InGaZnO4 quenched into the amorphous state at 270 K ps⁻¹, Zn atom (bonded to 4 O; 2.86 Å from the defect) at an O vacancy holding two H (charge +2; as one H on metal and a hydroxyl; the missing O was bonded to 2 In, 1 Ga and 1 Zn; nearest metals Ga at 1.7 Å, Zn at 2.2 Å, In at 2.3 Å, In at 2.3 Å and In at 3.7 Å)
functional: r2SCAN
remark: such values missed their lab check; a learned potential made the glass
C_Q (e²qQ/h) of ⁶⁷Zn: 21.4 MHz
electric-field-gradient (EFG) asymmetry η: 0.61